Task: estimate the the Bethe-Salpeter equation (on r2SCAN's bands) result for TiTe2O6 (No. 14) (gap: G0W0).
Answer: Bethe-Salpeter binding energy Eb of the first singlet exciton 1.214 eV, splitting between the lowest singlet and the lowest bright exciton 175 meV, offset above S1 of the lowest singlet exciton that is not optically dark 154 meV, total oscillator strength per unit volume of the lowest-energy bright exciton 0.28 per nm³, lowest bright exciton oscillator strength for optimally polarised light 0.9 per nm³ and exciton singlet–triplet splitting 79.2 meV

Q: What does r2SCAN+rVV10 give for Sn3In10Tl2Te19 (No. 5)?
A: The enthalpy of formation is -0.38 eV per atom.

Task: estimate the r2SCAN+U result for WO3(114) (No. 122).
Answer: surface energy σ 0.71 J/m2

Q: What does r2SCAN meta-GGA give for TlSe-type InGaSe2 (I4/mcm)?
A: The density ρ is 5.45 g/cm^3, the decomposition energy ΔEd (compound minus competing phases) is 100 meV atom⁻¹ and the atomization energy per atom is 3.16 eV per atom.

Q: What does GGA-PBEsol give for Pd5Au2O8 (P21/c)?
A: The enthalpy of formation is -0.36 eV per atom.

Q: What does r2SCAN, with independent particles give for IrCu2O5 (No. 15)?
A: The k (film, λ = 365 nm) is 1.18 and the index of refraction of the film at 365 nm is 1.74.

Task: estimate the r2SCAN+rVV10, from the Fermi surface result for Ba2BiCdO6 (R-3).
Answer: mean free-carrier plasma frequency ωpl 2.61 eV

Q: What does r2SCAN meta-GGA give for K3BSe3(10-11) (No. 176) (remark: perhaps lowered by a distortion)?
A: The surface energy σ is 0.17 J/m2.

Task: estimate the r2SCAN+rVV10 result for TiMgDy2O6 (No. 14).
Answer: density ρ 7.36 g/cm^3 and decomposition energy ΔEd (compound minus competing phases) -21 meV atom⁻¹

Task: estimate the Boltzmann equation in r2SCAN+U result for PtCuO2 (No. 53) (temperature: 300) (remark: without scattering by spins).
Answer: average lattice thermal conductivity at 300 K (r2SCAN+U) 51.6 W/m·K, r2SCAN+U BTE phonon thermal conductivity κph in the direction of poorest heat conduction at 300 K 42.18 W/m·K and lattice thermal conductivity anisotropy κ_max/κ_min at 300 K (r2SCAN+U, BTE) 1.37

Task: estimate the r2SCAN meta-GGA result for Ti2B2C (No. 194) (spin-orbit: if heavy).
Answer: phonon-limited resistivity at 300 K along the most conductive direction (r2SCAN, with any spin-orbit correction) 7.45 μΩ·cm, ρ_max/ρ_min over directions (r2SCAN, SOC-corrected where applicable) 1.33, phonon contribution to the resistivity at 77 K from Ziman's formula with the r2SCAN functional and any spin-orbit coupling (SOC) correction 0.24 μΩ·cm, r2SCAN phonon-limited temperature coefficient of resistivity α at 300 K with any correction for spin-orbit coupling 0.554 % per K, r2SCAN Drude scattering time τ of electrons at 300 K, including any SOC correction 49.7 fs and bare plasma frequency from the r2SCAN functional, after any correction for spin-orbit effects 3.32 eV

Task: estimate the r2SCAN meta-GGA result for AlY2TeSeBr3Cl2 (No. 2).
Answer: bulk modulus B0 9 GPa

Task: estimate the r2SCAN meta-GGA result for VTi3B6 (No. 38) (spin-orbit: if heavy).
Answer: ρ(300 K) for 8 nm × 8 nm wire (r2SCAN, SOC-corrected where applicable) 22.1 μΩ·cm

Q: What does r2SCAN+rVV10 give for Be3ZnSe4 (No. 215) (temperature: 300)?
A: The lattice contribution to the c-axis thermal conductivity at 300 K from Boltzmann transport theory at the r2SCAN level is 28.73 W/m·K.

Task: estimate the r2SCANh result for AlGaCdSiAs4 (No. 113).
Answer: net magnetic moment μ 0.00 μ_B/atom

Task: estimate the r2SCAN meta-GGA result for the (102) surface of Cs5ScWO4(BO3)2 (P21).
Answer: surface energy σ 0.19 J/m2